{"compound": "ZnZr6S4", "space_group": "Cmcm", "method": "r2SCAN, from the optical spectrum", "ωp,intra [eV]": 2.27}
{"compound": "trigonal GaSeSn", "space_group": "P-3m1, #164", "method": "r2SCAN, from the optical spectrum", "ωp,intra [eV]": 3.87}
{"compound": "rhombohedral N2TiZr", "space_group": "R-3m, #166", "method": "r2SCAN+rVV10, from the optical spectrum", "ωp,intra [eV]": 7.56}
{"compound": "orthorhombic Ca3O8Sc4", "space_group": "Cmcm, #63", "method": "r2SCAN, from the optical spectrum", "ωp,intra [eV]": 2.86}
{"compound": "tetragonal AsCuFSr", "space_group": "P4/nmm, #129", "method": "r2SCAN+rVV10, from the optical spectrum", "ωp,intra [eV]": 3.51}
{"compound": "cubic Al3GeNi2", "space_group": "Pn-3m, #224", "method": "r2SCAN, from the optical spectrum", "ωp,intra [eV]": 6.35}
{"compound": "orthorhombic Ge6LiSr2", "space_group": "Amm2, #38", "method": "r2SCAN, from the optical spectrum", "ωp,intra [eV]": 5.47}
{"compound": "Li16Cu32GaGe3Si12", "space_group": "Fmmm", "method": "r2SCAN, from the optical spectrum", "ωp,intra [eV]": 6.02}
{"compound": "monoclinic CaNb4O8", "space_group": "Cm, #8", "method": "r2SCAN, from the optical spectrum", "ωp,intra [eV]": 1.69}
{"compound": "CaTi4N5", "space_group": "R-3m", "method": "r2SCAN, from the optical spectrum", "ωp,intra [eV]": 4.32}
{"compound": "orthorhombic AsTe2Th", "space_group": "Cmcm, #63", "method": "r2SCAN+rVV10, from the optical spectrum", "ωp,intra [eV]": 5.83}
{"compound": "La2MgS3", "space_group": "P-3m1", "method": "r2SCAN+rVV10, from the optical spectrum", "ωp,intra [eV]": 3.25}